First-principles data

Crystal & Space group & Functional & Result \\
\hline
Cu2 Mg1 O8 P2 & P1, no. 1 & r2SCAN+U & phonon mean free path at 50% cumulative lattice thermal conductivity at 300 K (BTE, r2SCAN+U) 50.0 nm; relative weight of four-phonon processes in the scattering of heat-conducting phonons at 300 K (r2SCAN+U Boltzmann transport) 9.3 % \\
orthorhombic CrVO4 & Cmcm & r2SCAN+U & phonon mean free path at 50% cumulative lattice thermal conductivity at 300 K (BTE, r2SCAN+U) 76.6 nm; relative weight of four-phonon processes in the scattering of heat-conducting phonons at 300 K (r2SCAN+U Boltzmann transport) 3.2 %; fraction of bulk lattice thermal conductivity retained at a grain size of 50 nm (300 K, r2SCAN+U) 42 % \\
iron vanadium molybdenum oxide (FeVMoO7) & P-1, no. 2 & r2SCAN+U & phonon mean free path at 50% cumulative lattice thermal conductivity at 300 K (BTE, r2SCAN+U) 1.8 nm; relative weight of four-phonon processes in the scattering of heat-conducting phonons at 300 K (r2SCAN+U Boltzmann transport) 36.3 %; fraction of bulk lattice thermal conductivity retained at a grain size of 50 nm (300 K, r2SCAN+U) 91.2 % \\
B6 Ba6 Mn1 O18 Y1 & P-1, no. 2 & r2SCAN+U & phonon mean free path at 50% cumulative lattice thermal conductivity at 300 K (BTE, r2SCAN+U) 40.6 nm; relative weight of four-phonon processes in the scattering of heat-conducting phonons at 300 K (r2SCAN+U Boltzmann transport) 5.5 % \\
lithium cobalt arsenate & Pnma, no. 62 & r2SCAN+U & phonon mean free path at 50% cumulative lattice thermal conductivity at 300 K (BTE, r2SCAN+U) 13.4 nm; relative weight of four-phonon processes in the scattering of heat-conducting phonons at 300 K (r2SCAN+U Boltzmann transport) 14.2 % \\
double perovskite strontium copper tellurate & - & r2SCAN+U & phonon mean free path at 50% cumulative lattice thermal conductivity at 300 K (BTE, r2SCAN+U) 11.8 nm; relative weight of four-phonon processes in the scattering of heat-conducting phonons at 300 K (r2SCAN+U Boltzmann transport) 13.0 % \\
chromium(II) orthosilicate & Fddd, no. 70 & r2SCAN+U & phonon mean free path at 50% cumulative lattice thermal conductivity at 300 K (BTE, r2SCAN+U) 46.7 nm; relative weight of four-phonon processes in the scattering of heat-conducting phonons at 300 K (r2SCAN+U Boltzmann transport) 13.3 % \\
Mn7 O24 P6 & P-1, no. 2 & r2SCAN+U & phonon mean free path at 50% cumulative lattice thermal conductivity at 300 K (BTE, r2SCAN+U) 1.8 nm; relative weight of four-phonon processes in the scattering of heat-conducting phonons at 300 K (r2SCAN+U Boltzmann transport) 15.0 % \\